DFT results

Zr2Ni2GaSb (space group P-4m2) | PBE | volume: 18 Å³ per atom